First-principles data

## TiN (Fm-3m, no. 225), using the HfN cell parameters
rSCAN results
density of states within about 0.2 eV of the Fermi level: 0.519 states/eV per atom
mean Fermi velocity: 6.108 10⁵ m/s

## antiperovskite MgCNi$_3$
PBEsol results
density of states within about 0.2 eV of the Fermi level: 0.879 states/eV per atom

## FeCoPdNi (Pmmm, no. 47), -3% [100] uniaxial strain, lateral dimensions fixed
PBEsol results
density of states within about 0.2 eV of the Fermi level: 0.673 states/eV per atom
spin polarisation near the Fermi level: -56.91 %
largest spin moment on one atom: 2.794 μB
uniaxial stress, positive in tension: -9.087 GPa

## Ni$_3$Ag$_3$Sn$_2$ (P4mm, no. 99), under 4 GPa pressure
r²SCAN results
density of states within about 0.2 eV of the Fermi level: 0.520 states/eV per atom

## MoVN$_2$ (Pmm2, no. 25), using the NbVN$_2$ cell parameters
WC results
density of states within about 0.2 eV of the Fermi level: 0.509 states/eV per atom
mean Fermi velocity: 3.574 10⁵ m/s

## HfNbN2 (P-6m2), at 15 GPa
PBEsol results
density of states within about 0.2 eV of the Fermi level: 0.316 states/eV per atom
mean Fermi velocity: 4.950 10⁵ m/s

## NbP (P-6m2, no. 187), using the WP cell parameters
PBE results
density of states within about 0.2 eV of the Fermi level: 0.285 states/eV per atom
mean Fermi velocity: 3.493 10⁵ m/s

## AlNbC$_2$ (P-6m2, no. 187)
PBE results
density of states within about 0.2 eV of the Fermi level: 0.297 states/eV per atom
mean Fermi velocity: 4.123 10⁵ m/s